{"compound": "O at an interstitial site near the interface between (11-20)-oriented 4H-SiC and its SiO2 overlayer", "system": "interface 2, 1.0 Å into a-SiO2, charge +2: bonded to 2 Si, charge -2: bonded to 2 Si, EF at VBM of 4H-SiC, against gas-phase O2 molecules", "method": "HISS", "remark": "one site in one model; not checked against measurements", "ΔEf, charge state 0 [eV]": -1.06}
{"compound": "α-quartz SiO2", "space_group": "P3221", "system": "Ag on Si's site, net spin 1 μB at charge -2 and 0 μB at charge -3, in a metastable form at charge -3", "method": "DD-r2SCAN", "remark": "an unsure charge correction", "(2−/3−) thermodynamic transition level above the valence band edge [eV]": 8.05, "(2−/3−) thermodynamic transition level below the conduction band edge [eV]": 2.53}
{"compound": "cubic ZrN", "space_group": "Fm-3m", "system": "vacancy-mediated migration of Be, replacing zirconium, with a zirconium-site vacancy as its partner", "method": "r2SCAN meta-GGA", "Bader charge on Be at the saddle point [e]": 1.69, "magnetic moment of Be at the transition state [μ_B]": 0, "defect relaxation volume in the saddle-point configuration [Å³]": 0.5, "shortest Be–N separation in the transition-state geometry [Å]": 1.65}
{"compound": "NbN", "space_group": "P-6m2", "system": "interstitial O, most stable site, O next to 3 Nb and 6 N, O taken from O2 gas", "method": "r2SCAN meta-GGA", "remark": "not checked against measurements", "E_sol (no ZPE) [eV]": 0.16, "E_sol (with ZPE) [eV]": 0.24}
{"compound": "unsupported 10-cation-layer (111) slab cleaved from ferroelectric o-Hf0.5Zr0.5O2 (Pca21)", "system": "polarization along c, alternating Hf and Zr planes, 1 F⁻ adsorbed on the positive surface and as many O replaced by F on the negative surface per 45 Å² cell", "method": "r2SCAN+rVV10", "remark": "not checked against measurements", "interlayer spacing between cation layers 7 and 8 (numbered from the positively polarized surface) [Å]": 2.948, "interlayer spacing between cation layers 8 and 9 (numbered from the positively polarized surface) [Å]": 2.953, "interlayer spacing between cation layers 9 and 10 (numbered from the positively polarized surface) [Å]": 2.937}
{"compound": "one Pb atom on a free-standing graphene membrane with a F-terminated nanopore made by removing one six-membered ring, with 6 rim atoms bearing one F each", "method": "RPBE on r2SCAN+rVV10 geometries", "remark": "the same calculation in r2SCAN+rVV10 missed its lab check", "transition-state energy for penetration relative to the free atom [eV]": 0.77, "energy at the through-sheet saddle point with respect to an adatom on the defect-free sheet [eV]": 0.74}
{"compound": "non-crystalline In–Ga–Zn oxide with [In]:[Ga]:[Zn] = 2:1:1", "system": "O atom (of a hydroxyl; neighbours Zn at 2.06 Å (which has 4 O), In at 2.23 Å (5 O), In at 2.42 Å (6 O); H at 0.978 Å; 0.98 Å from the defect) at interstitial H (charge +1; as a hydroxyl; nearest metals Zn at 2.5 Å, In at 2.7 Å, In at 2.8 Å, In at 3.2 Å and In at 3.2 Å)", "method": "r2SCAN with a full core hole", "remark": "such values missed their lab check; a learned potential made the glass", "O K-edge XANES onset shift (same atom, with defect minus without) [eV]": 1.90, "O K-edge absorption centroid shift relative to the same atom without the defect [eV]": 0.98}
{"compound": "unsaturated bond on a Si atom bonded to three O atoms, close to the interface of SiO2 on Si0.5Ge0.5(001) strained to match Si", "system": "3.6 Å into the amorphous SiO2 from interface 2, total charge 0, reaction: Si• + NH3 → Si-NH2 + H", "method": "RPBE", "remark": "one path at one site in one model; the bonds that change differ from those named; an end point may not be fully relaxed; the products have a lower arrangement; not checked against measurements", "FS energy referenced to the separated reactants, neutral dangling bond and gas-phase NH3 [eV]": 0.50}
{"compound": "complex of TaI4 with GeH3I produced in the gas-phase abstraction reaction between TaI5 and GeH3", "system": "doublet state", "method": "ωB97M-V//ωB97X-D3(BJ)", "remark": "not checked against measurements; strong spin-orbit coupling is left out", "H(298 K) − ΣH(free reactants, 298 K) [kJ mol⁻¹]": -143.0}
{"compound": "the reaction RhF6* → RhF5* + F* on Si-terminated MnP-type RhSi(011) (axes b < a < c) precovered with 20.2 Rh per nm²", "system": "1.58 nm² cell", "method": "optB88-vdW//rev-vdW-DF2", "remark": "the same calculation in rev-vdW-DF2 missed its lab check on clean surfaces' barriers", "ETS − E(gas-phase reactant) [eV]": -5.45, "transition-state energy relative to that on the clean surface, both referenced to the gas phase [eV]": 0.96}
{"compound": "sphalerite-type CdTe", "system": "O_i diffusion, path: the lowest for long-range travel, charge 0", "method": "r2SCAN meta-GGA", "remark": "not checked against measurements", "migration energy ΔEm [eV]": 0.92}
{"compound": "one Sc atom on free-standing monolayer 1H-MoSe2 with two Se vacancies, one in each face and as close as they can be", "system": "where it lands", "method": "r2SCAN+rVV10", "Bader charge on the Sc atom [e]": 1.38, "m_Hirshfeld(Sc) [μ_B]": 0.35, "net spin moment [μ_B]": 1, "shortest Sc-Mo distance [Å]": 2.67, "shortest Sc-Se distance [Å]": 2.96}
{"compound": "non-crystalline In–Ga–Zn oxide with [In]:[Ga]:[Zn] = 2:1:3", "system": "In atom (bonded to 4 O; 3.59 Å from the defect) at an O vacancy holding one H (charge +1; as H on metal; the missing O was bonded to 3 In; nearest metals In at 2.1 Å, In at 2.2 Å, In at 2.6 Å, Ga at 2.7 Å and Ga at 3.2 Å)", "method": "r2SCAN meta-GGA", "remark": "such values missed their lab check, which had only other elements; a learned potential made the glass", "C_Q (e²qQ/h) of ¹¹⁵In [MHz]": -131, "asymmetry ηQ of the quadrupole coupling tensor": 0.50}
{"compound": "orthorhombic IrSi", "space_group": "Pnma", "system": "vacancy-mediated migration of Na, Si-site species + V_Si pair, cell setting b < a < c, chemical-potential range cut off by elemental precipitation or spontaneous vacancies, stability against other compounds not imposed", "method": "r2SCAN meta-GGA", "remark": "this method missed its lab check; may not be converged with the cell's size; an upper bound; diffusion in real samples may be far faster", "diffusion activation energy at the equilibrium vacancy concentration under Ir-rich conditions [eV]": 2.87, "diffusion activation energy at the equilibrium vacancy concentration under Si-rich conditions [eV]": 4.33}
{"compound": "amorphous In-Zn-O with In:Zn = 2:1", "system": "Zn atom (neighbours O at 2.00, 2.01, 2.13 and 2.32 Å; H at 1.74 Å; nearest metal In at 3.11 Å; 1.74 Å from the defect) at an O vacancy with one H 3.3 Å away (charge -1; as H on metal; the missing O was bonded to 3 In and 1 Zn; the metals nearest to the vacant site are In at 1.8 Å, In at 1.9 Å, In at 2.0 Å, In at 3.4 Å and In at 3.5 Å)", "method": "LAK ΔSCF on r2SCAN geometries", "remark": "not checked against measurements; a learned potential made the glass; metals trap two of the electrons, and in HSE06 such forms are almost never as stable as charge +1; without the cell's charged background, about 0.2 eV higher per unit of positive charge", "Zn 2p XPS binding energy shift vs. the mean over Zn atoms in the defect-free film [eV]": 0.26}
{"compound": "the reaction BH3* → BH2* + H* on Mo(321) precovered with 7.2 Cl per nm²", "system": "1.11 nm² cell", "method": "r2SCAN+rVV10//rev-vdW-DF2", "remark": "the same calculation in rev-vdW-DF2 missed its lab check on clean surfaces' barriers; the layer rearranges into a higher form than its reference, and a lower one may exist; any barrier to entering the layer is left out", "ETS − E(gas-phase reactant) [eV]": -2.60}
{"compound": "Si vacancy with added H near the interface of SiO2 on Si(001) (model 2)", "system": "Si side of interface 1, d = 2.7 Å", "method": "HISS", "remark": "one site in one model; the same calculation in HSE06 missed its lab check", "Fermi energy relative to the Si VBM at which charge states +1 and 0 are equally stable [eV]": 0.09, "Fermi energy relative to the Si VBM at which charge states 0 and -1 are equally stable [eV]": 0.90}
{"compound": "*CF3CO → *CF2CO + *F over Rh(100)", "method": "rev-vdW-DF2", "breaking C-F bond distance at the TS [Å]": 1.99, "modulus of the imaginary harmonic frequency of the transition structure on a rigid slab [cm⁻¹]": 321, "net atomic Bader charges summed over the adsorbate in the transition state [e]": -0.94, "E_ZPE(TS) − E_ZPE(IS) [eV]": -0.05}
{"compound": "F-covered AlN(0001) (3 F per 4 topmost Al)", "system": "surface Al atom (bonded to 3 N, and to Cl of the adsorbate; 1.8 Å below the adsorbate-free surface's top heavy atom; one of 2 alike) beside intact adsorbed SiH2Cl2, at a coverage of 1.00/nm²", "method": "r2SCAN ΔSCF on r2SCAN+rVV10 geometries", "remark": "its lab check passed, but had no case like this; the slab has an unscreened polarization field; the slab's own field lowers the top's lines by roughly 0.55 eV against the substrate's; its calibration, in a metal, may not carry over; at best metastable, as a reacted form is lower; a bond of the surface opens", "Al 2p3/2 binding energy (referenced to the vacuum level of the adsorbate-free surface, calibrated to one measured line) [eV]": 80.43}
{"compound": "antiferrodistortive SrTiO3", "system": "Co_Ti, charge 0, spin 1/2, about C1 symmetry, nucleus: O with 1 Co at 1.91 Å, 1 Ti at 1.98 Å and 4 Sr at 2.66 to 2.77 Å, 1.91 Å from the atom with the most spin", "method": "HSE06 hybrid DFT", "remark": "some of the distortion may be the host's own", "oxygen-17 hyperfine interaction tensor eigenvalue closest to zero [MHz]": -4.56, "intermediate-magnitude principal value of the ¹⁷O hyperfine tensor [MHz]": -5.22, "largest-magnitude principal value of the ¹⁷O hyperfine tensor [MHz]": 15.0, "core spin-polarisation contribution to A_iso(¹⁷O) [MHz]": -6.72}
{"compound": "bare (100) surface of TiN", "system": "ordered monolayer of the carboxylic acid C8H8O2 (R-COOH → RCOO* + ½ H2, R = benzyl), Γ = 3.74 molecules nm⁻², 1/cell", "method": "rev-vdW-DF2", "remark": "not checked against measurements", "grafting energy per molecule from the vapour onto the ungrafted surface (favourable when negative) [eV]": -2.62, "reaction energy per unit area relative to the uncoated surface and gas-phase molecules (negative = favorable) [eV/nm²]": -9.8, "work function of the surface without the monolayer [eV]": 3.20}
{"compound": "reaction HCOOH* → HCO* + OH* on Ru(0001) precovered with 1.3 hfac per nm²", "system": "1.59 nm² cell, hfac: hexafluoroacetylacetonate", "method": "rev-vdW-DF2", "remark": "this method missed its lab check on clean surfaces' barriers; an adsorbed state may be short-lived", "activation energy (Ea) relative to the adsorbed reactant state [eV]": 0.40}
{"compound": "N replacing O near the interface of an amorphous SiO2 layer on amorphous InGaZnO4", "system": "a-InGaZnO4 side, 6.5 Å from interface 1, local coordination 1 Ga + 1 In + 1 Zn", "method": "HSE06 hybrid DFT", "remark": "one site in one model", "net spin magnetic moment in charge state -1 [μ_B]": 0.00, "N–Ga bond length, the shortest bond of the N atom, in charge state -1 [Å]": 1.883, "IAO atomic charge of N for the defect in charge state -1 [e]": -1.09}
{"compound": "HfO2", "space_group": "Pca21", "system": "Al on Hf's site next to N on O's site, charge -1, spin 1/2, on the O site with 3 Hf at a mean 2.10 Å, about C1 symmetry, nucleus: O with 3 Hf at 2.04 to 2.14 Å, 2.88 Å from the atom with the most spin", "method": "HSE06 hybrid DFT", "remark": "the electron may be partly the host's own", "¹⁷O Fermi contact term [MHz]": -7.78, "anisotropic ¹⁷O hyperfine coupling constant b (A∥ = a + 2b) [MHz]": -3.23, "¹⁷O nuclear quadrupole coupling e²Qq/h [MHz]": 1.94, "asymmetry of the EFG tensor": 0.76, "site spin magnetisation (Voronoi-cell integration) [electrons]": 0.018, "s contribution to the site's PAW-sphere spin magnetisation [electrons]": 0.001}
{"compound": "non-crystalline In–Ga–Zn oxide with [In]:[Ga]:[Zn] = 3:2:1", "system": "In atom (bonded to 6 O at 2.06 to 2.29 Å), undefected host, quenched structure no. 7", "method": "r2SCAN with semicore states", "remark": "such values missed their lab check, which had only other elements; a learned potential made the glass", "C_Q (e²qQ/h) of ¹¹⁵In [MHz]": -194}
{"compound": "uncovered (100) face of copper", "system": "N atom (in FN; bonded to F, and to 4 Cu of the surface) of reacted NF3 (split into FN (on Cu) and 2 × F (on Cu)), at a coverage of 0.99/nm²", "method": "r2SCAN+rVV10", "remark": "other products may be lower", "length of the N–F bond [Å]": 1.46, "N(adsorbate)-Cu(surface) bond distance [Å]": 1.97, "height above the topmost non-hydrogen atom of the adsorbate-free surface [Å]": 0.9}
{"compound": "one Au adatom on strained Ta(110) (εxx = εyy = +1.5%)", "method": "DFT (PBEsol)", "remark": "the same calculation in r2SCAN+rVV10 missed its lab check on metal adatoms", "atomic adsorption energy with respect to the isolated atom (negative means binding) [eV]": -4.628}
{"compound": "hydroxylated α-Al2O3(0001), with 5.1 terminal OH and 5.1 bridging OH per nm²", "system": "surface O atom (bonded to H and Al, and to Zr of the adsorbate; 0.1 Å below the adsorbate-free surface's top heavy atom) beside the adsorbed product of the step O-H* + ZrCp(NMe2)3 → O-Zr(C5H5)(NMe2)2* + HNMe2, coverage 0.73 per nm²", "method": "HSE06 ΔSCF on r2SCAN+rVV10 geometries", "remark": "its lab check passed, but had no case like this; the product may have lower forms", "O 1s binding energy (referenced to the vacuum level of the adsorbate-free surface, calibrated to one measured line) [eV]": 538.80, "O 1s binding energy shift relative to the substrate peak [eV]": 2.31}
{"compound": "non-crystalline In–Ga–Zn oxide with [In]:[Ga]:[Zn] = 1:4:1", "system": "H atom (of a hydroxyl; nearest O at 0.968 and 2.43 Å; its O has Ga at 1.94 Å (which has 5 O), In at 2.36 Å (6 O)) at interstitial H (charge -1; as a hydroxyl; nearest metals Ga at 2.4 Å, Ga at 2.7 Å, In at 2.8 Å, In at 3.0 Å and Ga at 3.1 Å)", "method": "LAK on r2SCAN geometries", "remark": "such values missed their lab check, which had only other elements; a learned potential made the glass; metals trap two of the electrons, and in HSE06 such forms are almost never as stable as charge +1", "NQCC C_Q for ²H [MHz]": 0.295, "asymmetry ηQ of the quadrupole coupling tensor": 0.07}
{"compound": "Pd(100) + 19.8 Cl/nm² (adsorbed on the bare surface)", "system": "1.21 nm^2 surface supercell", "method": "rev-vdW-DF2//r2SCAN+rVV10", "remark": "a rebuilt layer, which a real surface needn't reach; its electronic state is in doubt; r2SCAN+rVV10 missed its lab check on level shifts; r2SCAN+rVV10's magnetism here may be an artefact", "work function [eV]": 6.11, "ΔWF vs. unmodified surface [eV]": 0.72}
{"compound": "wurtzite GaN", "space_group": "P63mc", "system": "B on Ga's site next to a vacancy of N, net spin 1 μB at charge +2 and 0 μB at charge +1, in a metastable form at charge +1", "method": "r2SCAN meta-GGA", "remark": "one charge is never the lowest (negative U); such energies were too low in their lab check", "vertical emission energy for radiative electron capture at charge state +2 [eV]": 1.28, "vertical absorption energy for exciting a valence band electron to the defect at charge +2 [eV]": 1.08}
{"compound": "the reaction Pt(C2H5)F5* → Pt(C2H4)F5* + H* on Pt(111)", "method": "harmonic transition-state theory on RPBE//rev-vdW-DF2", "remark": "further bonds break past the saddle", "log10 of the forward rate constant in s⁻¹ at 200 °C": -1.0, "log10 of the forward rate constant in s⁻¹ at 300 °C": 1.3, "log10 of the forward rate constant in s⁻¹ at 400 °C": 3.0, "log10 of the backward rate constant in site⁻¹ s⁻¹ at 300 °C and unit coverages": 3.8}